Relaxed structures from a DFT study of Na on Ga's site in Ga2O3 (C2/m)

They can include metastable forms and reference structures, such as a clean host or a free molecule. Learned potentials proposed many of the starting structures, and made any amorphous part.

A periodic cell (Ga67NaO102, charge +2, net moment 2 μB), relaxed in HSE06:
170
Lattice="-3.3507 -4.5598 -11.2842 -1.3888 -12.1593 5.641 -10.8679 6.0797 -5.6454" pbc="T T T"
Ga -13.496 1.514 -15.267
O -13.04 -4.573 -13.492
O -13.045 -1.517 -13.504
O -13.014 1.53 -13.499
Ga -10.152 -0.019 -12.957
Ga -10.173 -3.055 -12.949
O -9.179 -4.573 -12.661
O -9.186 -1.541 -12.643
Ga -13.412 -6.079 -12.332
Ga -13.367 -3.034 -12.346
Ga -13.371 0.007 -12.342
O -11.517 -3.054 -11.656
O -11.491 -6.115 -11.629
O -5.382 -4.558 -11.639
O -11.492 -0.001 -11.65
O -7.42 -6.087 -10.988
O -13.583 -7.604 -10.936
O -13.571 -4.593 -10.937
O -7.447 -3.066 -10.907
O -13.555 -1.517 -10.927
Ga -11.688 -10.662 -10.271
Ga -11.705 -7.616 -10.259
Ga -11.692 -4.561 -10.27
Ga -5.53 -6.032 -10.243
Ga -5.552 -3.035 -10.233
Ga -11.688 -1.52 -10.238
Ga -11.686 1.505 -10.224
O -3.629 -6.073 -9.922
O -9.792 -4.551 -9.948
O -9.792 -1.539 -9.888
O -9.777 1.507 -9.939
Ga -8.758 -9.178 -9.799
Ga -8.794 -6.054 -9.798
O -9.725 -7.634 -9.65
Ga -8.782 -3.044 -9.597
Ga -8.82 -0.017 -9.59
O -12.021 -12.158 -9.086
O -12.024 -9.13 -9.104
O -5.895 -7.516 -9.068
O -12.016 -6.098 -9.1
O -5.941 -4.558 -9.06
O -12.04 -3.056 -9.102
O -5.897 -1.541 -9.051
O -12.026 -0.005 -9.054
O -11.968 3.053 -9.091
O -6.447 -10.186 -8.705
O -7.698 -9.587 -8.246
O -8.19 -5.828 -8.021
O -8.334 -12.219 -7.793
O -8.378 -2.998 -7.811
O -8.354 0.018 -7.825
Ga -11.526 -3.047 -7.358
Ga -5.478 -13.657 -7.319
Ga -11.674 -9.212 -7.328
Ga -5.38 -7.571 -7.281
Ga -11.684 -6.018 -7.321
Ga -5.412 -4.54 -7.297
Ga -5.451 -1.517 -7.277
Ga -11.586 0.011 -7.274
Ga -11.533 3.058 -7.318
O -4.474 -12.126 -7.097
O -10.528 -10.628 -7.084
Ga -5.422 -10.59 -7.11
O -10.565 -4.591 -7.063
O -4.393 -9.109 -7.026
O -10.736 -7.612 -6.975
O -4.4 -6.041 -7.033
O -4.436 -3.022 -7.008
O -10.616 -1.512 -6.963
O -10.602 1.522 -6.972
O -10.564 4.581 -7.042
Na -8.55 -7.676 -6.801
Ga -8.669 -13.741 -6.654
Ga -2.545 -3.047 -6.69
Ga -8.684 -1.481 -6.66
Ga -8.677 1.545 -6.691
Ga -8.675 -4.465 -6.574
Ga -8.665 -10.794 -6.536
O -12.901 -3.086 -6.076
O -6.777 -13.698 -5.987
O -12.928 -9.141 -5.998
O -12.941 -6.073 -5.991
O -6.755 -4.513 -6.018
O -6.789 -1.504 -5.986
O -6.797 1.535 -5.998
O -6.772 -10.705 -5.907
O -6.586 -7.617 -5.905
O -8.79 -9.31 -5.299
O -8.786 -5.912 -5.28
O -2.687 -4.561 -5.282
O -2.698 -1.52 -5.285
O -8.855 0.013 -5.261
O -8.849 3.036 -5.289
O -8.843 -12.24 -5.221
O -8.859 -2.976 -5.243
Ga -6.942 -9.105 -4.586
Ga -13.074 -7.61 -4.615
Ga -6.934 -6.107 -4.638
Ga -6.928 -3.034 -4.582
Ga -6.953 0.006 -4.586
Ga -6.953 3.036 -4.595
Ga -6.935 -12.176 -4.515
O -11.07 -7.595 -4.534
O -5.034 -15.222 -4.255
O -5.016 -12.182 -4.278
O -11.18 -4.541 -4.3
O -5.019 -3.039 -4.253
O -5.039 0.009 -4.276
O -5.009 -9.15 -4.23
O -5.02 -6.081 -4.234
O -11.241 -1.485 -4.217
O -11.231 1.51 -4.202
Ga -4.045 -13.704 -3.973
Ga -4.028 -10.667 -3.969
Ga -10.129 -9.151 -4.046
Ga -4.042 -7.61 -3.991
Ga -10.125 -6.038 -4.04
Ga -4.035 -4.568 -3.998
Ga -10.214 -3.017 -3.963
Ga -4.05 -1.509 -4.007
Ga -10.183 0.01 -3.968
Ga -10.181 3.035 -3.983
O -7.273 -10.644 -3.397
O -7.334 -7.6 -3.429
O -7.249 -4.553 -3.445
O -7.276 -1.521 -3.432
O -7.288 1.521 -3.434
O -3.56 -13.687 -2.205
O -3.564 -10.677 -2.201
O -9.772 -9.105 -2.247
O -3.574 -7.608 -2.193
O -9.75 -6.067 -2.244
O -3.537 -4.571 -2.228
O -9.726 -3.028 -2.204
O -3.56 -1.514 -2.243
O -3.563 1.502 -2.211
Ga -6.829 -7.593 -1.673
Ga -6.821 -4.557 -1.685
Ga -6.822 -1.527 -1.672
Ga -6.832 -10.633 -1.635
O -5.845 -12.16 -1.362
O -5.838 -9.11 -1.355
O -5.836 -6.076 -1.353
O -11.984 -4.525 -1.392
O -5.837 -3.042 -1.294
Ga -3.947 -9.156 -1.088
Ga -10.051 -7.589 -1.081
Ga -3.929 -6.085 -1.076
Ga -10.073 -4.556 -1.064
Ga -3.898 -3.029 -1.131
Ga -3.913 -0.008 -1.076
Ga -3.956 -12.18 -1.041
O -8.182 -7.599 -0.382
O -8.148 -4.547 -0.361
O -2.019 -3.011 -0.383
O -2.04 -6.08 -0.243
O -10.215 -6.067 0.335
O -4.056 -4.527 0.27
O -4.095 -10.631 0.365
O -4.064 -7.568 0.406
Ga -2.175 -7.755 0.85
Ga -2.218 -4.419 1.001
Ga -2.224 -10.677 1.064
O -6.423 -9.113 1.38
O -6.425 -6.105 1.366
Ga -5.443 -10.634 1.66
Ga -5.418 -7.617 1.709
O -2.506 -12.189 2.207
O -2.557 -9.105 2.172
Ga -2.077 -12.141 3.99

A periodic cell (Ga67NaO102, charge +1, net moment 1 μB), relaxed in HSE06:
170
Lattice="-3.3507 -4.5598 -11.2842 -1.3888 -12.1593 5.641 -10.8679 6.0797 -5.6454" pbc="T T T"
Ga -13.497 1.512 -15.269
O -13.05 -4.566 -13.502
O -13.056 -1.52 -13.501
O -13.032 1.518 -13.5
Ga -10.154 0.007 -12.952
Ga -10.171 -3.044 -12.944
O -9.177 -4.566 -12.664
O -9.189 -1.526 -12.641
Ga -13.408 -6.078 -12.341
Ga -13.379 -3.035 -12.345
Ga -13.381 0.005 -12.34
O -11.502 -6.1 -11.655
O -11.522 -3.049 -11.66
O -5.38 -4.554 -11.644
O -11.496 -0.005 -11.649
O -13.585 -7.6 -10.951
O -7.419 -6.078 -10.989
O -13.586 -4.577 -10.955
O -7.445 -3.061 -10.908
O -13.564 -1.517 -10.928
Ga -11.7 -10.656 -10.26
Ga -11.701 -4.565 -10.271
Ga -11.704 -7.615 -10.237
Ga -5.534 -6.029 -10.248
Ga -5.547 -3.035 -10.237
Ga -11.689 -1.518 -10.241
Ga -11.681 1.514 -10.238
O -9.793 -4.545 -9.956
O -3.637 -6.075 -9.915
O -9.79 -1.538 -9.887
O -9.779 1.506 -9.92
Ga -8.77 -9.173 -9.804
O -9.73 -7.632 -9.822
Ga -8.808 -6.058 -9.806
Ga -8.781 -3.045 -9.598
Ga -8.82 -0.015 -9.585
O -12.024 -12.163 -9.08
O -12.055 -9.15 -9.122
O -5.9 -7.513 -9.073
O -12.047 -6.072 -9.125
O -5.934 -4.553 -9.064
O -12.046 -3.051 -9.109
O -5.886 -1.541 -9.05
O -12.027 -0.005 -9.059
O -12.004 3.042 -9.091
O -6.459 -10.18 -8.709
O -7.707 -9.571 -8.25
O -8.213 -5.862 -8.021
O -8.327 -12.212 -7.788
O -8.369 -3.008 -7.815
O -8.352 0.012 -7.821
Ga -11.529 -3.07 -7.366
Ga -11.591 -9.118 -7.337
Ga -5.403 -7.571 -7.281
Ga -11.598 -6.108 -7.336
Ga -5.409 -4.536 -7.3
Ga -5.431 -1.52 -7.276
Ga -11.583 0.002 -7.282
Ga -11.537 3.053 -7.329
O -4.481 -12.123 -7.109
O -10.521 -10.621 -7.081
Ga -5.435 -10.59 -7.114
O -10.666 -7.61 -7.127
O -10.56 -4.596 -7.069
O -4.409 -9.107 -7.032
O -4.413 -6.048 -7.031
O -4.421 -3.027 -7.011
O -10.618 -1.525 -6.973
O -10.603 1.517 -6.971
O -10.573 4.574 -7.016
Ga -8.672 -13.734 -6.654
Na -8.598 -7.672 -6.74
Ga -2.513 -3.047 -6.695
Ga -8.682 -1.491 -6.665
Ga -8.675 1.539 -6.679
Ga -8.688 -4.479 -6.574
Ga -8.682 -10.785 -6.523
O -12.903 -3.086 -6.084
O -6.774 -13.697 -5.991
O -12.902 -9.146 -6.006
O -12.913 -6.073 -6.003
O -6.76 -4.516 -6.026
O -6.781 -1.506 -5.992
O -6.786 1.523 -5.987
O -6.781 -10.701 -5.907
O -6.6 -7.617 -5.898
O -8.797 -9.321 -5.256
O -8.792 -5.903 -5.252
O -2.686 -4.568 -5.288
O -2.678 -1.522 -5.295
O -8.854 0.01 -5.263
O -8.849 3.025 -5.273
O -8.841 -12.242 -5.215
O -8.855 -2.974 -5.25
Ga -6.952 -9.106 -4.574
Ga -13.031 -7.613 -4.617
Ga -6.942 -6.103 -4.632
Ga -6.919 -3.032 -4.59
Ga -6.942 0.006 -4.588
Ga -6.952 3.037 -4.587
Ga -6.931 -12.177 -4.517
O -5.029 -15.221 -4.263
O -5.011 -12.183 -4.289
O -11.115 -7.597 -4.301
O -11.179 -4.544 -4.293
O -5.007 -3.033 -4.267
O -5.025 0.006 -4.274
O -5.015 -9.148 -4.232
O -5.023 -6.077 -4.236
O -11.24 -1.488 -4.228
O -11.239 1.508 -4.206
Ga -4.035 -13.704 -3.983
Ga -4.029 -10.665 -3.975
Ga -10.149 -9.137 -4.014
Ga -4.05 -7.608 -3.992
Ga -10.143 -6.057 -4.019
Ga -4.031 -4.565 -4.003
Ga -10.212 -3.022 -3.972
Ga -4.023 -1.509 -4.016
Ga -10.188 0.009 -3.976
Ga -10.189 3.033 -3.981
O -7.238 -4.545 -3.45
O -7.257 -10.653 -3.388
O -7.329 -7.597 -3.418
O -7.273 -1.516 -3.442
O -7.28 1.518 -3.431
O -3.557 -13.69 -2.216
O -3.579 -10.669 -2.207
O -9.747 -9.122 -2.214
O -3.583 -7.606 -2.194
O -9.727 -6.059 -2.224
O -3.538 -4.574 -2.232
O -9.728 -3.024 -2.214
O -3.556 -1.511 -2.245
O -3.567 1.509 -2.21
Ga -6.836 -7.591 -1.66
Ga -6.826 -4.551 -1.685
Ga -6.823 -1.521 -1.679
Ga -6.82 -10.641 -1.626
O -5.826 -12.164 -1.358
O -5.839 -6.072 -1.352
O -11.981 -4.529 -1.398
O -5.843 -9.108 -1.347
O -5.826 -3.035 -1.347
Ga -3.95 -9.157 -1.089
Ga -10.055 -7.588 -1.081
Ga -3.932 -6.083 -1.076
Ga -10.064 -4.554 -1.064
Ga -3.9 -3.027 -1.137
Ga -3.911 -0.006 -1.079
Ga -3.92 -12.185 -1.048
O -8.182 -7.605 -0.368
O -8.155 -4.547 -0.374
O -2.023 -3.013 -0.386
O -2.039 -6.085 -0.249
O -10.224 -6.08 0.333
O -4.058 -4.531 0.265
O -4.091 -10.628 0.358
O -4.066 -7.566 0.408
Ga -2.175 -7.762 0.843
Ga -2.214 -10.692 1.046
Ga -2.226 -4.418 0.997
O -6.418 -9.114 1.385
O -6.427 -6.108 1.367
Ga -5.432 -10.635 1.658
Ga -5.418 -7.614 1.716
O -2.539 -12.182 2.206
O -2.556 -9.11 2.163
Ga -2.075 -12.146 3.977
Ga -2.125 -9.102 3.955

A periodic cell (Ga67NaO102), relaxed in HSE06:
170
Lattice="-3.3507 -4.5598 -11.2842 -1.3888 -12.1593 5.641 -10.8679 6.0797 -5.6454" pbc="T T T"
Ga -13.512 1.514 -15.272
O -13.057 -4.562 -13.502
O -13.066 -1.519 -13.501
O -13.047 1.514 -13.501
Ga -10.165 0.004 -12.95
Ga -10.176 -3.043 -12.948
O -9.177 -4.556 -12.676
O -9.195 -1.524 -12.645
Ga -13.399 -6.079 -12.345
Ga -13.391 -3.034 -12.342
Ga -13.409 0.004 -12.34
O -11.503 -6.096 -11.661
O -5.379 -4.547 -11.66
O -11.525 -3.044 -11.663
O -11.51 -0.006 -11.651
O -13.569 -7.593 -10.958
O -7.426 -6.074 -10.962
O -13.579 -4.571 -10.956
O -7.439 -3.049 -10.912
O -13.573 -1.515 -10.926
Ga -11.705 -10.654 -10.259
Ga -11.675 -4.571 -10.269
Ga -11.672 -7.608 -10.235
Ga -5.553 -6.017 -10.237
Ga -5.519 -3.016 -10.249
Ga -11.692 -1.522 -10.245
Ga -11.693 1.511 -10.241
O -9.779 -4.561 -9.961
O -3.636 -6.079 -9.933
O -9.793 -1.541 -9.897
O -9.786 1.503 -9.921
Ga -8.777 -9.157 -9.798
O -9.723 -7.619 -9.828
Ga -8.736 -6.048 -9.612
Ga -8.783 -3.057 -9.606
Ga -8.823 -0.02 -9.583
O -12.028 -12.164 -9.081
O -12.065 -9.149 -9.125
O -5.874 -7.53 -9.088
O -12.054 -6.074 -9.124
O -5.832 -4.506 -9.1
O -12.046 -3.052 -9.111
O -5.87 -1.526 -9.055
O -12.032 -0.007 -9.061
O -12.013 3.04 -9.093
O -6.461 -10.193 -8.709
O -7.705 -9.576 -8.248
O -8.101 -5.867 -7.964
O -8.337 -12.209 -7.785
O -8.36 -3.001 -7.831
O -8.363 0.003 -7.818
Ga -11.528 -3.074 -7.364
Ga -11.616 -9.127 -7.338
Ga -5.446 -7.562 -7.286
Ga -11.587 -6.109 -7.336
Ga -5.456 -4.544 -7.312
Ga -5.431 -1.522 -7.276
Ga -11.583 0.001 -7.284
Ga -11.545 3.053 -7.332
O -4.478 -12.118 -7.108
O -10.535 -10.625 -7.079
Ga -5.436 -10.586 -7.113
O -10.701 -7.63 -7.099
O -10.579 -4.591 -7.05
O -4.423 -9.094 -7.029
O -4.44 -6.049 -7.032
O -4.437 -3.035 -7.009
O -10.623 -1.525 -6.976
O -10.607 1.517 -6.977
O -10.577 4.572 -7.026
Na -8.615 -7.624 -6.767
Ga -8.675 -13.733 -6.651
Ga -8.645 -4.603 -6.711
Ga -2.538 -3.052 -6.692
Ga -8.684 -1.523 -6.662
Ga -8.678 1.53 -6.68
Ga -8.69 -10.778 -6.523
O -6.768 -13.686 -5.996
O -12.924 -9.159 -6.003
O -12.92 -6.075 -6.003
O -6.746 -4.497 -5.988
O -6.779 -1.493 -5.995
O -6.787 1.526 -5.99
O -6.783 -10.701 -5.905
O -6.608 -7.63 -5.878
O -8.804 -9.315 -5.261
O -2.704 -4.575 -5.283
O -8.849 -2.974 -5.265
O -2.69 -1.523 -5.29
O -8.854 0.011 -5.263
O -8.853 3.022 -5.275
O -8.844 -12.237 -5.214
O -8.793 -5.903 -5.225
Ga -6.958 -9.098 -4.575
Ga -13.039 -7.614 -4.621
Ga -6.96 -6.096 -4.627
Ga -6.945 -3.044 -4.599
Ga -6.944 -0.003 -4.589
Ga -6.955 3.036 -4.59
Ga -6.924 -12.167 -4.519
O -4.998 -15.197 -4.288
O -4.999 -12.174 -4.289
O -11.128 -7.597 -4.288
O -11.19 -4.545 -4.279
O -5.02 -3.026 -4.257
O -5.026 0.011 -4.277
O -5.015 -9.149 -4.223
O -5.035 -6.076 -4.223
O -11.239 -1.495 -4.228
O -11.233 1.499 -4.213
Ga -4.009 -13.69 -3.984
Ga -4.015 -10.657 -3.974
Ga -10.157 -9.136 -4.018
Ga -4.059 -7.603 -3.99
Ga -10.145 -6.055 -4.016
Ga -4.051 -4.558 -3.995
Ga -10.193 -3.032 -3.995
Ga -4.033 -1.508 -4.004
Ga -10.185 0.001 -3.979
Ga -10.198 3.032 -3.982
O -7.259 -10.647 -3.388
O -7.332 -7.601 -3.407
O -7.247 -4.545 -3.433
O -7.27 -1.517 -3.435
O -7.284 1.519 -3.435
O -3.562 -13.691 -2.209
O -3.579 -10.666 -2.202
O -9.752 -9.127 -2.216
O -3.587 -7.603 -2.192
O -9.732 -6.062 -2.218
O -3.548 -4.566 -2.225
O -9.734 -3.025 -2.224
O -3.566 -1.506 -2.234
O -3.572 1.51 -2.205
Ga -6.837 -7.592 -1.655
Ga -6.823 -4.551 -1.678
Ga -6.809 -1.52 -1.667
Ga -6.82 -10.641 -1.626
O -5.825 -12.162 -1.359
O -11.98 -4.53 -1.405
O -5.843 -9.108 -1.342
O -5.841 -6.075 -1.342
O -5.826 -3.04 -1.346
Ga -3.951 -9.154 -1.085
Ga -10.061 -7.591 -1.079
Ga -3.935 -6.076 -1.074
Ga -10.062 -4.551 -1.065
Ga -3.91 -3.013 -1.109
Ga -3.921 -12.185 -1.044
Ga -3.919 -0.007 -1.05
O -2.042 -9.161 -0.437
O -8.185 -7.607 -0.365
O -8.155 -4.55 -0.371
O -2.026 -3.018 -0.393
O -2.039 -6.087 -0.25
O -10.228 -6.084 0.335
O -4.058 -4.538 0.272
O -4.095 -10.625 0.362
O -4.068 -7.565 0.411
Ga -2.174 -7.761 0.847
Ga -2.215 -10.693 1.044
Ga -2.22 -4.42 0.988
O -6.419 -9.11 1.387
O -6.43 -6.101 1.372
Ga -5.433 -10.632 1.666
Ga -5.422 -7.607 1.718
O -2.549 -12.183 2.202
O -2.563 -9.107 2.164
Ga -2.079 -12.146 3.97
Ga -2.116 -9.099 3.952

A periodic cell (Ga67NaO102, charge -1, net moment 1 μB), relaxed in HSE06:
170
Lattice="-3.3507 -4.5598 -11.2842 -1.3888 -12.1593 5.641 -10.8679 6.0797 -5.6454" pbc="T T T"
Ga -13.523 1.514 -15.267
O -13.051 -4.562 -13.497
O -13.059 -1.52 -13.495
O -13.053 1.519 -13.496
Ga -10.179 -0.003 -12.953
Ga -10.18 -3.046 -12.948
O -9.179 -4.558 -12.67
O -9.198 -1.526 -12.651
Ga -13.39 -6.084 -12.343
Ga -13.405 -3.04 -12.338
Ga -13.409 0.002 -12.336
O -11.51 -6.089 -11.662
O -5.381 -4.554 -11.653
O -11.525 -3.036 -11.657
O -11.52 -0.004 -11.652
O -13.562 -7.604 -10.942
O -7.43 -6.081 -10.938
O -13.569 -4.558 -10.94
O -7.44 -3.047 -10.909
O -13.578 -1.516 -10.929
Ga -11.715 -10.658 -10.259
Ga -11.685 -4.552 -10.251
Ga -11.688 -7.596 -10.231
Ga -5.556 -6.078 -10.221
Ga -5.529 -3.031 -10.244
Ga -11.693 -1.517 -10.24
Ga -11.692 1.523 -10.239
O -9.787 -4.547 -9.96
O -9.761 -7.586 -9.875
O -3.637 -6.088 -9.92
O -9.784 -1.527 -9.911
O -9.786 1.508 -9.916
Ga -8.834 -9.139 -9.789
Ga -8.756 -6.041 -9.602
Ga -8.789 -3.047 -9.605
Ga -8.805 -0.009 -9.603
O -12.036 -12.172 -9.084
O -12.065 -9.148 -9.123
O -5.886 -7.607 -9.062
O -12.065 -6.06 -9.115
O -5.826 -4.537 -9.1
O -12.039 -3.033 -9.085
O -5.865 -1.52 -9.073
O -12.033 0.002 -9.079
O -12.016 3.05 -9.082
O -8.214 -9.35 -8.011
O -8.132 -5.854 -7.951
O -8.353 -12.187 -7.814
O -8.335 -2.994 -7.839
O -8.334 0.008 -7.838
Ga -5.436 -13.679 -7.304
Ga -5.416 -10.645 -7.291
Ga -11.628 -9.124 -7.334
Ga -5.438 -7.588 -7.268
Ga -11.593 -6.088 -7.33
Ga -5.453 -4.554 -7.311
Ga -11.569 -3.045 -7.31
Ga -5.427 -1.516 -7.295
Ga -11.575 0 -7.305
Ga -11.562 3.041 -7.309
O -10.579 -10.63 -7.052
O -10.715 -7.621 -7.108
O -4.434 -12.167 -7.028
O -4.433 -9.124 -7.034
O -4.438 -6.062 -7.034
O -10.593 -4.566 -7.038
O -4.44 -3.036 -7.019
O -10.594 -1.516 -7.01
O -10.586 1.517 -7.012
O -10.58 4.56 -7.02
Ga -8.672 -13.71 -6.667
Na -8.649 -7.558 -6.679
Ga -8.653 -4.577 -6.7
Ga -2.544 -3.044 -6.682
Ga -8.673 -1.514 -6.675
Ga -8.668 1.526 -6.688
Ga -8.699 -10.725 -6.566
O -6.768 -13.687 -5.997
O -6.76 -10.683 -6.013
O -12.932 -9.147 -5.994
O -12.919 -6.059 -5.995
O -6.739 -4.499 -5.987
O -6.765 -1.492 -6.002
O -6.77 1.526 -6.007
O -6.609 -7.611 -5.87
O -2.709 -4.565 -5.279
O -8.83 -2.981 -5.277
O -2.691 -1.514 -5.28
O -8.829 0.012 -5.278
O -8.833 3.031 -5.283
O -8.834 -12.218 -5.245
O -8.8 -9.315 -5.228
O -8.795 -5.875 -5.201
Ga -6.909 -12.161 -4.577
Ga -6.942 -9.099 -4.609
Ga -13.043 -7.594 -4.61
Ga -6.955 -6.089 -4.614
Ga -6.934 -3.04 -4.604
Ga -6.932 -0.002 -4.6
Ga -6.945 3.033 -4.602
O -5.004 -15.194 -4.28
O -4.996 -12.17 -4.271
O -11.127 -7.594 -4.288
O -11.182 -4.541 -4.262
O -5.013 -3.018 -4.261
O -11.179 -1.507 -4.258
O -5.02 0.01 -4.267
O -11.157 1.515 -4.269
O -5.014 -9.141 -4.231
O -5.028 -6.067 -4.227
Ga -4.011 -13.686 -3.975
Ga -4.018 -10.646 -3.968
Ga -10.156 -9.134 -4.005
Ga -4.06 -7.599 -3.988
Ga -10.151 -6.052 -4.002
Ga -4.049 -4.55 -3.982
Ga -10.174 -3.033 -3.998
Ga -4.025 -1.506 -3.983
Ga -10.165 -0.002 -3.983
Ga -10.168 3.036 -3.982
O -7.228 -10.653 -3.428
O -7.322 -7.601 -3.411
O -7.234 -4.536 -3.429
O -7.265 -1.515 -3.437
O -7.28 1.516 -3.44
O -3.564 -13.684 -2.199
O -3.575 -10.641 -2.19
O -9.736 -9.125 -2.212
O -3.583 -7.599 -2.205
O -9.729 -6.074 -2.209
O -3.564 -4.549 -2.211
O -9.71 -3.04 -2.222
O -3.566 -1.511 -2.211
O -3.581 1.513 -2.197
Ga -6.806 -10.636 -1.655
Ga -6.826 -7.592 -1.659
Ga -6.816 -4.552 -1.671
Ga -6.812 -1.522 -1.664
O -5.822 -12.159 -1.36
O -5.831 -6.074 -1.355
O -11.966 -4.557 -1.381
O -5.833 -9.108 -1.349
O -5.823 -3.037 -1.343
Ga -10.059 -7.6 -1.072
Ga -3.916 -6.078 -1.07
Ga -10.051 -4.557 -1.063
Ga -3.905 -3.025 -1.063
Ga -3.917 -12.162 -1.036
Ga -3.925 -9.116 -1.042
Ga -3.918 -0.006 -1.036
O -2.045 -9.104 -0.359
O -8.178 -7.607 -0.369
O -2.042 -6.074 -0.35
O -8.156 -4.557 -0.373
O -2.029 -3.041 -0.356
O -10.231 -6.093 0.344
O -4.077 -4.555 0.326
O -4.094 -10.624 0.373
O -4.098 -7.585 0.381
Ga -2.207 -10.634 1.048
Ga -2.218 -7.593 1.05
Ga -2.193 -4.547 1.053
O -6.453 -6.106 1.342
O -6.424 -9.116 1.386
Ga -5.429 -10.631 1.671
Ga -5.433 -7.601 1.69
O -2.541 -12.161 2.203
O -2.563 -9.108 2.212
O -2.588 -6.055 2.225
Ga -2.083 -12.158 3.974

A periodic cell (Ga67NaO102, charge -2), relaxed in HSE06:
170
Lattice="-3.3507 -4.5598 -11.2842 -1.3888 -12.1593 5.641 -10.8679 6.0797 -5.6454" pbc="T T T"
Ga -13.513 1.516 -15.268
O -13.064 -4.564 -13.503
O -13.07 -1.525 -13.497
O -13.063 1.514 -13.492
Ga -10.184 0 -12.95
Ga -10.188 -3.044 -12.95
O -9.188 -4.556 -12.672
O -9.208 -1.527 -12.653
Ga -13.405 -6.087 -12.344
Ga -13.431 -3.045 -12.342
Ga -13.427 -0.005 -12.336
O -11.518 -6.084 -11.668
O -5.379 -4.554 -11.656
O -11.538 -3.038 -11.663
O -11.534 -0.011 -11.655
O -13.558 -7.602 -10.942
O -7.433 -6.073 -10.936
O -13.58 -4.556 -10.941
O -7.443 -3.05 -10.91
O -13.59 -1.521 -10.931
Ga -11.689 -10.65 -10.252
Ga -11.692 -4.553 -10.259
Ga -5.527 -3.026 -10.25
Ga -11.696 -1.518 -10.25
Ga -11.664 -7.602 -10.23
Ga -5.552 -6.075 -10.226
Ga -11.695 1.52 -10.245
O -9.793 -4.549 -9.962
O -9.752 -7.599 -9.886
O -3.629 -6.081 -9.926
O -9.786 -1.525 -9.916
O -9.797 1.503 -9.903
Ga -8.768 -9.142 -9.599
Ga -8.77 -6.054 -9.604
Ga -8.793 -3.049 -9.61
Ga -8.787 -0.006 -9.631
O -12.042 -12.17 -9.084
O -12.07 -9.143 -9.118
O -5.866 -7.597 -9.077
O -12.069 -6.058 -9.122
O -5.818 -4.533 -9.105
O -12.042 -3.033 -9.091
O -5.866 -1.518 -9.079
O -12.046 -0.001 -9.089
O -12.028 3.045 -9.082
O -8.127 -9.354 -7.954
O -8.127 -5.847 -7.96
O -8.336 0.008 -7.851
O -8.341 -12.203 -7.83
O -8.337 -2.996 -7.844
Ga -5.433 -13.68 -7.305
Ga -5.459 -10.643 -7.311
Ga -11.613 -9.122 -7.331
Ga -5.478 -7.6 -7.274
Ga -11.61 -6.077 -7.333
Ga -5.454 -4.56 -7.314
Ga -11.566 -3.041 -7.318
Ga -5.428 -1.519 -7.304
Ga -11.578 0.002 -7.319
Ga -11.57 3.04 -7.31
O -10.745 -7.6 -7.078
O -4.444 -12.163 -7.027
O -10.6 -10.637 -7.035
O -4.457 -9.128 -7.039
O -4.453 -6.075 -7.037
O -10.596 -4.563 -7.043
O -4.443 -3.039 -7.02
O -10.591 -1.513 -7.027
O -10.588 1.517 -7.022
O -10.581 4.556 -7.02
Ga -8.678 -13.684 -6.664
Ga -8.658 -10.614 -6.696
Na -8.653 -7.6 -6.727
Ga -8.653 -4.585 -6.703
Ga -2.547 -3.046 -6.68
Ga -8.672 -1.513 -6.685
Ga -8.671 1.521 -6.695
O -6.764 -13.701 -6.001
O -6.739 -10.702 -5.98
O -12.937 -9.148 -5.994
O -12.931 -6.052 -5.991
O -6.738 -4.499 -5.988
O -6.766 -1.492 -6.008
O -6.774 1.522 -6.005
O -6.614 -7.601 -5.853
O -8.829 -12.213 -5.268
O -2.718 -4.566 -5.278
O -8.822 -2.992 -5.285
O -2.696 -1.514 -5.274
O -8.832 0.01 -5.285
O -8.833 3.031 -5.283
O -8.798 -9.318 -5.202
O -8.796 -5.884 -5.207
Ga -6.928 -12.149 -4.595
Ga -6.958 -9.104 -4.608
Ga -13.046 -7.602 -4.611
Ga -6.959 -6.094 -4.61
Ga -6.932 -3.046 -4.605
Ga -6.936 -0.001 -4.605
Ga -6.947 3.038 -4.6
O -4.997 -15.193 -4.279
O -5.002 -12.176 -4.258
O -11.137 -7.605 -4.273
O -11.177 -4.556 -4.266
O -5.014 -3.014 -4.263
O -11.149 -1.533 -4.289
O -5.024 0.014 -4.262
O -11.154 1.516 -4.29
O -5.023 -9.137 -4.222
O -5.029 -6.061 -4.225
Ga -4.006 -13.683 -3.975
Ga -4.034 -10.646 -3.971
Ga -10.155 -9.145 -4.003
Ga -4.069 -7.597 -3.983
Ga -10.15 -6.07 -4.007
Ga -4.05 -4.546 -3.97
Ga -10.159 -3.053 -4.001
Ga -4.028 -1.502 -3.973
Ga -10.179 -0.007 -3.99
Ga -10.175 3.035 -3.986
O -7.231 -10.657 -3.414
O -7.326 -7.6 -3.402
O -7.233 -4.537 -3.421
O -7.27 -1.514 -3.444
O -7.286 1.516 -3.443
O -3.569 -13.683 -2.194
O -3.581 -10.641 -2.19
O -9.738 -9.127 -2.207
O -3.59 -7.595 -2.203
O -9.731 -6.079 -2.211
O -3.575 -4.545 -2.201
O -9.712 -3.044 -2.222
O -3.575 -1.512 -2.201
O -3.591 1.518 -2.192
Ga -6.807 -10.639 -1.65
Ga -6.825 -7.596 -1.656
Ga -6.806 -4.554 -1.657
Ga -6.82 -1.52 -1.67
O -5.825 -12.163 -1.35
O -5.83 -6.08 -1.362
O -11.961 -4.56 -1.381
O -5.827 -3.029 -1.356
O -5.835 -9.112 -1.344
Ga -10.058 -7.601 -1.067
Ga -10.046 -4.561 -1.06
Ga -3.924 -12.159 -1.032
Ga -3.927 -9.11 -1.042
Ga -3.923 -6.071 -1.044
Ga -3.918 -3.032 -1.032
Ga -3.923 -0.001 -1.033
O -2.041 -9.11 -0.368
O -8.176 -7.609 -0.367
O -2.041 -6.081 -0.374
O -8.161 -4.557 -0.377
O -2.031 -3.035 -0.358
O -10.222 -6.092 0.346
O -4.099 -10.622 0.377
O -4.092 -7.594 0.377
O -4.085 -4.556 0.35
Ga -2.207 -10.643 1.049
Ga -2.194 -7.61 1.035
Ga -2.21 -4.56 1.06
O -6.441 -6.089 1.337
O -6.428 -9.109 1.381
Ga -5.435 -10.621 1.677
Ga -5.434 -7.585 1.684
O -2.543 -12.168 2.205
O -2.546 -9.123 2.206
O -2.478 -6.104 2.182
Ga -2.08 -12.16 3.975
